DFT results

r²SCAN gives an O atom (bonded to 1 In and 2 Ga at 1.84 to 2.09 Å) in low-density non-crystalline InGaZnO4 (mass density 4.75 g/cm³) (defect-free, quenched sample 7) (remark: such values missed their lab check; a learned potential made the glass) a quadrupole coupling C_Q of ¹⁷O of 4.35 MHz and a field-gradient asymmetry η of 0.13.